We ran rev-vdW-DF2 on the reaction Ru(C2H4)Cl3* → RuCl3* + C2H4* on Ru(0001) (remark: this method puts whole depositions too far uphill) and found that its reaction energy with each species adsorbed separately is 0.30 eV.
When the reaction O-H* + hexyne → O-(hexyne·H)* (hexyne = 3-hexyne) on amorphous MoO3 with an OH density of 4.1 nm⁻², as a model of native Mo oxide (lateral cell area: 1.46 nm²) is calculated with rev-vdW-DF2//r²SCAN+rVV10 (remark: not checked against measurements; a structure isn't fully relaxed; one patch of a glass that a learned potential made), the annealed-surface reaction energy, separated reactants to adsorbed products is -1.68 eV.
When the reaction [C6H4N3]H* + HfCp(NMe2)3 → [C6H4N3]Hf(C5H5)(NMe2)2* + HNMe2 (HfCp(NMe2)3 = (cyclopentadienyl)tris(dimethylamido)hafnium) at a full inhibitor layer of benzotriazole (bound by benzotriazole → C6H5N3*; 2.0 per nm²) on clean (110) facet of W (lateral cell area: 1.48 nm²) is calculated with r²SCAN+rVV10 (remark: not checked against measurements), the overall energy change of reaction from isolated reactants to isolated products is -0.76 eV.
When splitting of CH2NH2* into co-products CH2* and NH2* on the (111) face of copper is calculated with rev-vdW-DF2 (remark: not checked against measurements), the reaction energy with each species adsorbed separately is 0.54 eV.
We ran optB88-vdW//rev-vdW-DF2 on the reaction Ir(MeCp)(cod)* + H* → Ir(cod)* + MeCpH* on Ir(211) (MeCpH: 1-methylcyclopentadiene, cod: 1,5-cyclooctadiene) (remark: this method puts whole depositions too far uphill) and found that its reaction energy with each species adsorbed separately is -1.37 eV.
When the reaction chain-C6* → 2 CCC* on Al-terminated θ-CuAl2(001) (chain-C6: a chain of bare carbon atoms) is calculated with RPBE//rev-vdW-DF2 (remark: not checked against measurements; the surface itself rearranges), the reaction energy with each species adsorbed separately is 0.34 eV.
When the reaction MoO2Cl2 → MoO2Cl* + Cl* on hydroxylated wurtzite ZnO(0001) (5.6 bridging OH/nm²) (lateral cell area: 1.08 nm²) is calculated with optB88-vdW//r²SCAN+rVV10 (remark: not checked against measurements; other bonds change too; the polar slab has an unscreened field), the reaction energy to the adsorbed products, relative to the separated reactants is -3.30 eV.
When the reaction SiClF3* → SiF3* + Cl* on Si-terminated CoSi2(111) is calculated with rev-vdW-DF2 (remark: not checked against measurements), the reaction energy with each species adsorbed separately is -0.77 eV.
When the reaction O-H* + WCl5 → O-WCl4* + HCl on methylated amorphous SiO2 (a model of SiOCH), with 2.8 Si-CH3 and 1.4 OH per nm² (1.45 nm² cell) is calculated with r²SCAN+rVV10 (remark: not checked against measurements; one patch of a glass that a learned potential made; the slab may have a lower form), the reaction energy to the adsorbed products, relative to the separated reactants is -0.63 eV, the overall energy change of reaction from isolated reactants to isolated products is -0.43 eV and the desorption energy of the gaseous by-product is 0.20 eV.
We ran r²SCAN+rVV10//rev-vdW-DF2 on the reaction HCHO* → HCO* + H* on Al/Co-terminated CoAl(110) (remark: not checked against measurements; the slab's lower magnetic state isn't used) and found that its reaction energy with each species adsorbed separately is -0.49 eV.
We ran r²SCAN+rVV10//rev-vdW-DF2 on the reaction NbCp2* → Nb(Cp)* + (Cp)* on Si-terminated NbSi2(10-12) (remark: this method puts whole depositions too far uphill) and found that its reaction energy with each species adsorbed separately is -1.13 eV.
When the elementary step MoOCl3* + * → MoOCl2* + Cl* on Mo(110) is calculated with r²SCAN+rVV10//rev-vdW-DF2 (remark: this method puts whole depositions too far uphill), the reaction energy with each species adsorbed separately is -0.29 eV.
When the reaction Mo((CH3)3CN)2N* → Mo((CH3)3CN)2* + N* on Mo/N-terminated β-Mo2N(001) is calculated with rev-vdW-DF2 (remark: this method puts whole depositions too far uphill; the program warned about an electronic state), the reaction energy with each species adsorbed separately is -0.68 eV.
We ran rev-vdW-DF2 on the TiSi(210) surface reaction CH3CH* → CH3C* + H* (Si-terminated slab, cell edges b < c < a) (remark: not checked against measurements) and found that its reaction energy with each species adsorbed separately is 0.39 eV.
When MoOI4(a) → MoOI3(a) + I(a) on the Si-terminated (112) face of the tetragonal polymorph of MoSi2 is calculated with optB88-vdW//rev-vdW-DF2 (remark: this method puts whole depositions too far uphill; the surface itself rearranges), the reaction energy with each species adsorbed separately is -1.20 eV.
When the elementary step SiClF2* + * → SiF2* + Cl* on TaSi2(10-12) with Si termination is calculated with optB88-vdW//rev-vdW-DF2 (remark: not checked against measurements), the reaction energy with each species adsorbed separately is -0.07 eV.
We ran optB88-vdW//rev-vdW-DF2 on the elementary step *SiI2OC(CH3)(CHC(CH3)(O)) → *acac + *SiI2 over PtSi(011) (Si-terminated, cell with b < a < c) (acac: acetylacetonate) (remark: not checked against measurements) and found that its reaction energy with each species adsorbed separately is 0.71 eV.
When the reaction imidazole → N2C3H3* + H* (by N-H scission, with the H going to the surface's N) on bare TiN(100) surface (lateral cell area: 1.16 nm²) is calculated with RPBE//r²SCAN+rVV10 (remark: not checked against measurements), the reaction energy to the adsorbed products, relative to the separated reactants is 0.51 eV.
When SiH_ads → H_ads + Si_ads on the (111) surface of nickel is calculated with RPBE//rev-vdW-DF2 (remark: not checked against measurements), the reaction energy with each species adsorbed separately is -0.06 eV.
When the reaction Al(CH3CH(CH2)CH3)2(Cp)* → Al(CH3CH(CH2)CH3)(Cp)* + CH3CH(CH2)CH3* on Al-terminated γ-TiAl(110) is calculated with rev-vdW-DF2 (remark: this method puts whole depositions too far uphill), the reaction energy with each species adsorbed separately is -0.58 eV.
We ran HSE06-D3(BJ)//r²SCAN+rVV10 on the reaction H* + H* → H2(g) (recombinative desorption) at two bonded surface atoms (Ga-H and N-H) on otherwise bare Al0.25Ga0.75N(10-10) (1.29 nm² slab cell) (remark: not checked against measurements; one random arrangement of the alloy) and found that its ΔE_rxn (separated products) is 2.05 eV, its E_rxn, adsorbed final state, no desorption is 1.85 eV and its desorption energy of the gaseous product is 0.19 eV.
When N(CH3)2 group transfer from adsorbed Al(N(CH3)2)(CH3) to the Al-terminated Al3Ti(110) surface leaving adsorbed Al(CH3) is calculated with rev-vdW-DF2 (remark: this method puts whole depositions too far uphill), the reaction energy with each species adsorbed separately is 0.24 eV.
We ran r²SCAN+rVV10//rev-vdW-DF2 on the reaction C2* → 2 C* on Si-terminated C54-TiSi2(111) (remark: not checked against measurements; the surface itself rearranges) and found that its reaction energy with each species adsorbed separately is -0.58 eV.
We ran RPBE//r²SCAN+rVV10 on the etch step (*Si)GeCl3 → *SiCl + GeCl2(g) (GeCl2 leaving; once the site has reacted with 2 Cl2; Ge in place of the reacting Si atom) on Si(100)-(2×1), with one Cl on each dimer atom (1.18 nm² cell) (remark: r2SCAN+rVV10 missed its lab check on desorption; includes the strain of a crowded layer) and found that its reaction energy including product desorption is -1.99 eV and its product desorption energy is -0.26 eV.
When the reaction O-[C4H12NSi]* + Mo(NtBu)2(NMe2)2 → O-Mo(NtBu)2(NMe2)* + [C4H12NSi]NMe2 (Mo(NtBu)2(NMe2)2 = bis(tert-butylimido)bis(dimethylamido)molybdenum) at a full inhibitor layer of bis(dimethylamino)dimethylsilane (bound by SiMe2(NMe2)2 + H* → SiC4H12N* + C2H7N; 1.8 per nm²) on amorphous Al2O3 with 7.2 OH per nm² (1.11 nm² cell) is calculated with ωB97M-V//r²SCAN+rVV10 (remark: not checked against measurements; one patch of a glass that a learned potential made; the separated products may be too high; the slab has a lower form), the overall energy change of reaction from isolated reactants to isolated products is 0.24 eV.
When CH3Cl(a) → CH3(a) + Cl(a) on IrAl(110)-Al/Ir is calculated with RPBE//rev-vdW-DF2 (remark: not checked against measurements), the reaction energy with each species adsorbed separately is -0.88 eV.
When splitting of CH3OH* into co-products CH3* and OH* on the (211) face of rhodium is calculated with r²SCAN+rVV10//rev-vdW-DF2 (remark: not checked against measurements; the slab's lower magnetic state isn't used), the reaction energy with each species adsorbed separately is -1.05 eV.
We ran r²SCAN+rVV10 on the reaction N-H* + Hf(MeCp)2Me2 → N-Hf(MeCp)2Me* + CH4 (Hf(MeCp)2Me2 = dimethylbis(methylcyclopentadienyl)hafnium) at a full inhibitor layer of acetic acid (bound by AcOH + NH2* → C2H3O2* + NH3; 4.3 per nm²) on a-Si3N4 with an areal density of 4.3 per nm² for NH2 and 4.3 per nm² for NH (lateral cell area: 1.16 nm²) (remark: not checked against measurements; a spectator ligand has slipped on or left its metal; its edge-sharing tetrahedra may be unusually reactive; one patch of a glass that a learned potential made; the slab has a lower form) and found that its reaction energy to the adsorbed products, relative to the separated reactants is 0.28 eV and its overall energy change of reaction from isolated reactants to isolated products is 0.08 eV.
When the reaction In-O + H2O → In-OH + H-O of one molecule with one In-O bond in a-In2O3 (single 2.02 Å bond picked for low TS energy, attacked In 6-fold coordinated by O, leaving O 3-fold coordinated by In with its other bonds at 98° and 138° to this one) is calculated with PBE0-D3(BJ) on r²SCAN+rVV10 geometries (remark: the same calculation in r2SCAN+rVV10 missed its lab check on reaction energies; a learned potential made the glass; other bonds change too; the search is unsure in glasses with a metal; the attacked bond doesn't fully break), the E(product) − E(empty glass) − E(free molecule) is -0.75 eV.
We ran rev-vdW-DF2//r²SCAN+rVV10 on the etch step *Hf + *OH + HBr(g) → *Hf-Br + H2O(g) (HBr turning OH into H2O) on hydroxylated monoclinic HfO2(-111) with 2.3 terminal OH, 2.3 bridging OH and 2.3 H2O per nm² (lateral cell area of 1.31 nm²) (remark: not checked against measurements) and found that its ΔE_r from isolated reactants to desorbed products is -0.45 eV, its final-state energy before desorption, relative to the separated reactants is -1.45 eV and its product desorption energy is 1.00 eV.
When the Langmuir–Hinshelwood reaction O* + H2O* → 2 OH* on Pt(111) is calculated with optB88-vdW//rev-vdW-DF2 (remark: not checked against measurements), the reaction energy with each species adsorbed separately is 0.62 eV.
We ran RPBE//rev-vdW-DF2 on Al(CH3)2* + RuF5* -> Al(CH3)2F* + RuF4* on Al-terminated RuAl (100) (remark: this method puts whole depositions too far uphill) and found that its reaction energy with each species adsorbed separately is -2.47 eV.